Calculated properties

Task: estimate the r²SCAN on PBEsol geometries result for a random distribution of Ir on the Al sublattice of hexagonal Al3Ir in P63/mmc (8% of Al sites, equivalent to 6.2 per 100 total lattice sites) (remark: the perfect host distorts too; many defects may have changed form on relaxing).
Answer: density of states at the Fermi level 0.23 states/(eV atom)

Task: estimate the r²SCAN + T-matrix and Boltzmann transport result for substitutional tin on the gallium site in gallium nitride (GaN) (+1 charge state, 1 × 10²⁰ defects per cm³, excluding scattering by free carriers, isotropic average) (remark: this method missed its lab check on dopants that give free carriers; the defect's scattering is probably a little low).
Answer: κ_lat at 300 K with the defect modeled as a pure force-constant perturbation 208 W/(m·K)